Simulation summary

TaTiMgN3 (space group #186)
functional: r²SCAN
volume: 10.0 Å³ per atom

Sc3O4 (space group #227), (211) face
functional: PBEsol
surface energy: 1.27 J/m²

LaSr2O3 (space group #139), wavelength: 633, thickness: 10
functional: PBEsol
contrast of the reflectance between polarisations at 633 nm: 20 points
mean absorption of a small sphere in water from 400 to 700 nm: 11.2 μm² per μm³
mean absorption of a small sphere in water from 700 to 1350 nm: 41.3 μm² per μm³
mean ε2 of the transitions between bands from 800 to 2500 nm: 1.1

MgRuSe4 (space group P21/c)
functional: r²SCAN
volume: 20.0 Å³ per atom